Computed values

formula & case & theory & remark & result \\
\hline
Al in the Σ5 (001) twist grain boundary of BCC Mo & one impurity atom per 0.99 nm² & r2SCAN & not checked against measurements & ΔE_seg,FS from substitutional bulk Mo, minimum-energy site on either fracture surface, negative if bound -1.10 eV \\
Si segregant at the N-terminated Mo(110)/TiN(111) coincidence interface & one solute per 0.98 nm² of interface, lattice-matched at 14:13 surface cells with a 0.8° twist, mismatch strain of 0.2% and -2.7% taken up by TiN & r2SCAN & not checked against measurements; an idealized interface, with no sites tried inside the TiN; the fracture surfaces are metastable & free-surface segregation energy in molybdenum, solute on the Mo fracture surface, referenced to a bulk substitutional site (negative if bound) -1.61 eV \\
interfacial Cu in the Mo(110)/Si3N4(0001) coincidence interface (beta polymorph of Si3N4) & one solute per 1.05 nm² of interface, lattice-matched at 15:2 surface cells with a 19.5° twist, mismatch strain of 3.6% and 1.5% taken up by Si3N4 & r2SCAN & not checked against measurements; an idealized interface, with no sites tried inside the Si3N4; the fracture surfaces are metastable; may not be fully relaxed; includes a transfer of charge that parted faces wouldn't have & ΔE_seg (free surface) for a solute moving from a bulk Mo substitutional site onto the Si3N4 fracture surface, negative if bound -1.61 eV \\